With r²SCAN+rVV10, we obtain for a shorted capacitor of wurtzite Al0.67Sc0.33N (0001) between Pt(111) electrodes (8 cation planes thick, ordered alloy with zigzag chains of the rarer cation, fcc Pt strained to fit the film, abrupt single-domain model, with W in place of the metal of the electrode's first plane at its top interface, polarized toward the top interface, at the interface that the polarization points away from) (remark: not checked against measurements; an electrode reconstructed) a density of atomic contacts across the interface between film-side N and electrode-side Pt of 10.9 per nm², a minimum N(film)–Pt(electrode) interatomic distance d_min of 2.09 Å, an average N(film)–Pt(electrode) bond length of 2.12 Å, a density of atomic contacts across the interface between film-side Sc and electrode-side Pt of 14.5 per nm², a minimum Sc(film)–Pt(electrode) interatomic distance d_min of 2.65 Å and an average Sc(film)–Pt(electrode) bond length of 3.31 Å.